DFT results

formula & symmetry & case & method & remark & result & experiment \\
\hline
SrLaPt & Pmmn & - & r²SCAN+rVV10 & with spin-orbit coupling & energy relative to competing phases 42 meV/atom & - \\
HfNi$_2$Al$_5$ & I4/mmm & (114) face, slab: large & RPBE & - & DFT (RPBE) adsorption energy for O* -1.89 eV & - \\
BaIrZn2 & Cmcm & - & r²SCAN & - & heat of formation -0.33 eV/atom & - \\
BiScO$_4$ & P2/c & neutral Sc vacancy, scandium-rich environment & r²SCAN & - & formation enthalpy 14.35 eV & - \\
Mn$_3$WO$_6$ & R3 & - & r²SCAN+U & - & modulus of rigidity 52 GPa; E-modulus 140 GPa & - \\
CsC$_2$AsH$_6$Se$_2$ & C2/c & - & HSE & - & magnetization M 0.00 μ_B/atom & - \\
Ba2AgCd & Amm2 & - & r²SCAN & - & mass density 5.35 g/cm^3; energy relative to competing phases 25 meV/atom; cohesive energy per atom 2.28 eV/atom; N(E$_F$) 0.80 per eV per atom & - \\
murchisite (Cr5S6) & P-31c & - & r²SCAN & - & modulus of rigidity 27 GPa; E-modulus 74 GPa & - \\
YCuTeSe & P2$_1$/c & - & r²SCAN & - & ε$_{elec}$ from r2SCAN 11.68 & - \\
alpha-bismuth oxide & - & - & r²SCAN & - & modulus of rigidity 30 GPa; E-modulus 77 GPa & Bi2O3 (β (tetragonal)): Young's modulus 90 GPa (490 nm film on fused quartz, (021) oriented, nanoindentation) \\
KPb$_4$Se$_5$ & C2/m & (31$\bar{1}$) face & r²SCAN+rVV10 & - & surface energy per unit area 0.41 J m-2 & - \\
Hg8Cd7PtO16 & C2/m & - & r²SCAN & - & average volume per atom 15.5 Å^3/atom & - \\